At the MACE-MPA-0 (machine-learned potential) level, TaNbAsP (space group Pmm2) (-0.75% biaxial strain in the (001) plane) shows a volume of 16 Å³ per atom.

At the DFT (PBE) level, Pt2AuAg (space group P2/m) (-1.5% biaxial strain in the (001) plane) shows a volume of 16 Å³ per atom.